With DFT-PBE, we obtain for La2O(CN2)2 (space group C2/c) an energy of formation of -1.27 eV/atom.
With DFT (r2SCAN), we obtain for LaAuAs (space group P6_3/mmc) an energy of formation of -1.15 eV/atom.